Calculations on Y2CoVN4 in P21/c with DFT-r2SCAN yield a largest local moment of 1.86 μ_B, a Js of 0.24 T, an absolute spin polarisation at the Fermi level of 66 % and an E(lowest non-FM order) − E(FM) of 25 meV per magnetic atom.
With DFT-r2SCAN, we obtain for K2Nb3SbO11 in R-3c an enthalpy of formation of -2.57 eV atom⁻¹.
Calculations on the (103) surface plane of Cu2FeAlTe4 in P-4m2 with r2SCAN+rVV10 (remark: may be polar) yield a surface energy per unit area of 0.46 J/m².
Calculations on ScSi3N5 in P21/m with DFT-r2SCAN yield an enthalpy of formation of -1.38 eV atom⁻¹.
With r2SCAN+rVV10, we obtain for InGaSb4 in F222 a volume per atom of 31.2 Å³ per atom.
Calculations on Cr4NiGa3 in P-4m2 with DFT-r2SCAN yield a magnetic moment per atom of 0.00 μ_B/atom.
Calculations on the (11-23) surface plane of MnGe in P63/mmc with DFT-r2SCAN yield a surface energy per unit area of 1.26 J/m².
Calculations on Li2MnGeO4 in Pmn21 with r2SCAN+U yield a magnetic moment per atom of 0.00 μ_B/atom.
Calculations on Ca4AgO5 in C2/m (bands: r2scan) with constrained RPA (on r2SCAN's bands without spin) yield a partially screened Coulomb interaction U of the frontier d bands (cRPA) of 2.5 eV, a correlation strength U/W of the frontier d bands from constrained RPA of 7.26 and a ratio of the intersite electron-transfer energy cost to the hopping-induced orbital broadening of 5.62.
Calculations on SnGe2Si in C2/c with DFT-r2SCAN yield an enthalpy of formation of 0.08 eV atom⁻¹.
Calculations on AuSnO(BO3) in Cmcm with r2SCAN+rVV10 yield a volume per atom of 13.5 Å³ per atom.
Calculations on Cs3NaRu2O8 in P-3m1 with DFT-r2SCAN yield a relative mass loss Δm/m0 for the first O2 release step of 0.7 %.